First-principles data

[DFT (r2SCAN)] Y3SiTe6 [Cccm]: density ρ = 5.07 g/cm3, energy above the convex hull of competing phases = 10 meV per atom, crystal binding energy relative to isolated atoms = 4.36 eV/atom
[DFT (r2SCAN)] CuHg2AsSe4 [Cm]: density ρ = 6.64 g/cm3, energy above the convex hull of competing phases = 24 meV per atom, crystal binding energy relative to isolated atoms = 2.42 eV/atom
[DFT (PBE)] TlI-type TlCl: density ρ = 5.91 g/cm3, energy above the convex hull of competing phases = 18 meV per atom, crystal binding energy relative to isolated atoms = 2.75 eV/atom; vs lab value: TlCl (CsCl type, Pm-3m): density = 7.018 g/cm³ (298 K, X-ray density); TlCl (Pm-3m): cohesive energy = 117.5 kcal/mol (298 K)
[r²SCAN+U+rVV10] Mn4NI5 [I-4]: density ρ = 4.48 g/cm3
[DFT (PBE)] thortveitite-type Mn2P2O7: density ρ = 3.63 g/cm3, crystal binding energy relative to isolated atoms = 5.28 eV/atom; vs lab value: density = 3.71 g/cm³
[DFT (r2SCAN)] CrS [C2/c]: density ρ = 4.18 g/cm3, energy above the convex hull of competing phases = 18 meV per atom, crystal binding energy relative to isolated atoms = 4.10 eV/atom; vs lab value: density = 4.14 g/cm³ (monoclinic); CrS (phase not stated): cohesive energy = 824 kJ/mol, or 4.27 eV per atom (heats of formation)
[r²SCAN+rVV10] RbLuSn2Se6 [P1]: density ρ = 5.12 g/cm3, crystal binding energy relative to isolated atoms = 3.82 eV/atom
[r²SCAN+rVV10] CsBrCl2 [Pa-3]: density ρ = 3.22 g/cm3, energy above the convex hull of competing phases = 34 meV per atom, crystal binding energy relative to isolated atoms = 2.53 eV/atom